Al4NAs2Sb (I-4) by DFT (r2SCAN) (remark: without LO-TO splitting) -> top zone-centre optical mode 559 1/cm
Co₂NiCdN (P4/mmm) by PET-OMat-S (machine-learned potential) -> bulk modulus B 176 GPa
MoNi₆Al (P4/mmm) by PET-OMat-S (machine-learned potential) -> G_VRH 94.30 GPa, Hill-averaged Young's modulus 244.2 GPa, elastic stiffness coefficient c11 284.2 GPa, elastic stiffness coefficient c12 153.2 GPa, elastic stiffness coefficient c13 158.5 GPa, elastic stiffness coefficient c33 279.2 GPa
AuCu₂ (Immm) by PET-OMAD-S (machine-learned potential) -> G_VRH 39.79 GPa, Hill-averaged Young's modulus 109.9 GPa, isotropic Poisson ratio (VRH) 0.381, longitudinal sound speed in the polycrystalline material 3.916 km s⁻¹, transverse acoustic velocity v_T in polycrystalline form 1.717 km s⁻¹, Debye temperature derived from elastic moduli 243.7 K
CsHF (C2/m), +1.5% strain along the [100] axis, no transverse cell relaxation by hybrid DFT (HSE06) -> calculated E_g (direct) 7.358 eV
Cs₂RuBr₅Cl (I4mm) by DFT (r2SCAN) -> ω_max(Γ) of the simulation cell 302.6 1/cm, maximum local spin moment 1.481 μB
Ga₃Al₃P₂Sb₄ (P3m1), ε_[112̄0] = +0.75%, uniaxial by DFT (r2SCAN) -> lattice constant a 4.177 Å, c 20.70 Å, density ρ 4.432 g/cm3, mean nearest-neighbour distance 2.514 Å, shortest bond length from Al to its first coordination sphere 2.385 Å, longest Al bond length in the first coordination shell 2.677 Å
C₂H₃CuClN (P2₁/m) by r²SCAN+D3(BJ) (remark: without LO-TO splitting) -> top zone-centre optical mode 3131 1/cm
ordered Sn₀.₄Si₀.₆ (Cm) by vdW-DF2 -> formation energy from the elements 0.2 eV per atom
CsAu₂Cl₂I (P2₁/m) by r²SCAN+SOC -> atomic volume 32 Å³ per atom
W2TiMoSe8 (Pmm2) by MS-B86bl (remark: doubtful: it includes the strain energy of another functional's geometry) -> formation energy from the elements -0.6 eV per atom
LiAlSe2 (I-42d) by r²SCAN+D4 -> static k value 7
ordered KSrAs₀.₅P₀.₅ (P4̄m2) by PBEsol+SOC (remark: doubtful) -> reciprocal of the direction-averaged inverse hole effective mass 1.342 m₀
B₃PAsSb (Imm2), under an applied pressure of 9 GPa by PET-MAD-S 1.6 (machine-learned potential) -> atomic volume 13 Å³ per atom
InGa₃N₃As (Cm) by hybrid DFT (HSE06) -> atomic volume 15 Å³ per atom
KInSi (P6̄m2) by DFT (r2SCAN) (remark: doubtful: two programs disagree under PBEsol) -> density ρ 3.196 g/cm3